DFT results

compound, case, functional, length of the new Ge-Cl bond in the product [Å]
"H-passivated Ge(100)-(2×1), each dimer atom bonded to one H", "reaction Ge-H* + TiCl4 → Ge-Cl* + TiHCl3 (ligand's swap with surface hydrogen), 1.28 nm² surface cell", r²SCAN+rVV10, 2.19